Calculated properties

Hg3SeTe2 in I-4m2, +1.2% shear strain between [100] and [001] by PET-OMAD-S+D3(BJ) (machine-learned potential) → strain energy 0.250 meV/atom, τ 0.213 GPa